Calculated properties

compound, symmetry, case, theory, remark, result, measured
ordered PbS0.2Se0.8, No. 71, -, PBE, -, elastic Debye temperature θD 201.7 K, -
nickel(111) slab, No. 225, film 8.1 angstroms in thickness, MACE-MPA-0 (machine-learned potential), -, surface energy per unit area 2.63 J/m2, Ni (Fm-3m): mean surface energy = 2.28 J/m²
ZrSSe, No. 156, "sheet, 1 monolayer", r2SCAN, doubtful, electron affinity 5.09 eV, -
silicon disulfide, No. 137, "sheet, 4 ML", PBE+D3(BJ), -, electron affinity 3.98 eV, -